Computed values

When the reaction O-H* + Ru(EtCp)2 → O-Ru(EtCp)* + EtCpH (Ru(EtCp)2 = bis(ethylcyclopentadienyl)ruthenium) at a full inhibitor layer of (3-aminopropyl)triethoxysilane (bound by APTES + H* → SiC7H18NO2* + C2H6O; 0.7 per nm²) on methyl-terminated amorphous SiO2 with residual OH (2.8 Si-CH3 and 1.4 OH per nm²), a model of SiOCH (supercell area of 1.45 nm²) is calculated with HSE06-D3(BJ)//r²SCAN+rVV10 (remark: not checked against measurements; one patch of a glass that a learned potential made; the slab may have a lower form), the transition-state level, with the zero of energy at the separated reactants is 2.02 eV, the reaction barrier from the adsorbed state is 2.94 eV, the increase in TS energy caused by the inhibitor, relative to the uninhibited surface, each at its best site is 0.78 eV, the ΔE_rxn (separated reactants → adsorbed products) is 1.33 eV and the ΔE, separated reactants → separated products is 2.61 eV.
When the reaction O-H* + Hf(MeCp)2Me2 → O-Hf(MeCp)2Me* + CH4 (Hf(MeCp)2Me2 = dimethylbis(methylcyclopentadienyl)hafnium) at a full inhibitor layer of acetylacetone (enol) (bound by Hacac + OH* → C5H7O2* + H2O; 3.3 per nm²), less one molecule per cell, on amorphous HfO2 surface with an OH density of 6.7 nm⁻² (cell footprint 1.19 nm², gas pressure set to 10 Pa) is calculated with transition-state theory on ωB97M-V//r²SCAN+rVV10 (remark: not checked against measurements; a surface atom is drawn up, over an unknown barrier; an unconfirmed saddle; one patch of a glass that a learned potential made; with estimated vibrations), the log10 of the site-normalized net reaction rate in s⁻¹ at 150 °C, with competing channels neglected is -18.2, the log10 of the site-normalized net reaction rate in s⁻¹ at 250 °C, with competing channels neglected is -15.4 and the log10 of the site-normalized net reaction rate in s⁻¹ at 350 °C, with competing channels neglected is -13.4.
We ran transition-state theory on rev-vdW-DF2//r²SCAN+rVV10 on the reaction C5H9O2* + H2 → tBuCOOH + H* at a full inhibitor layer of pivalic acid (bound by tBuCOOH → C5H9O2* + ½ H2; 3.8 per nm²) on bare ruthenium(0001) (cell footprint 1.57 nm², gas pressure set to 10 Pa) (remark: r2SCAN+rVV10 missed its lab check on layers' densities and losses) and found that its log kb (base 10, backward reaction, s⁻¹) at 250 °C is 9.8, its Arrhenius activation energy of the gaseous product's desorption step, 250 °C is 0.78 eV, its log10 of the first-order rate constant for desorption of the gaseous product in s⁻¹ at 250 °C is 11.4 and its log10 of the fraction of impinging molecules that react at 250 °C is -4.0.
When the reaction [C4H10Si]H* + Ru(EtCp)2 → [C4H10Si]Ru(EtCp)* + EtCpH (Ru(EtCp)2 = bis(ethylcyclopentadienyl)ruthenium) at a full inhibitor layer of butylsilane (bound by SiH3(nBu) → SiC4H11* + ½ H2; 6.1 per nm²) on bare copper(111) (cell footprint 1.48 nm², gas pressure set to 10 Pa) is calculated with transition-state theory on optB88-vdW//r²SCAN+rVV10 (remark: not checked against measurements; from a constrained structure, not a true saddle; the final products' energy is unknown; with estimated vibrations), the log10 of the site-normalized net reaction rate in s⁻¹ at 150 °C, with competing channels neglected is -114.4, the log10 of the site-normalized net reaction rate in s⁻¹ at 250 °C, with competing channels neglected is -92.7 and the log10 of the site-normalized net reaction rate in s⁻¹ at 350 °C, with competing channels neglected is -77.8.
When the reaction C5H15N2Si* → CH3* + C4H12N2Si* at a full inhibitor layer of tris(dimethylamino)(methyl)silane (bound by SiMe(NMe2)3 → SiC5H15N2* + C2H6N*; 1.3 per nm²) on bare tungsten(110) (supercell area of 1.48 nm²) is calculated with r²SCAN+rVV10, the dTS(Si–C) of the bond cleaved in the reaction is 2.50 Å, the lower bound on the imaginary frequency of the transition state is 113 cm-1 and the ΔE_ZPE‡ is -0.05 eV.
We ran r²SCAN+rVV10 on a full inhibitor layer of 1,3-diisopropylimidazol-2-ylidene (bound by IiPr → C9H15N2* + ½ H2) on clean (100) surface of TiN (surface cell area 1.78 nm², 1.7 molecules nm⁻²) (remark: its electronic state is in doubt) and found that its ⟨d(C–Ti)⟩ for bonds to the surface is 2.30 Å, its mean charge of a molecule's largest adsorbed fragment from Bader analysis is -0.62 e and its supercell dipole moment change from the uninhibited surface, positive when the positive end points to the vacuum is 0.67 e Å.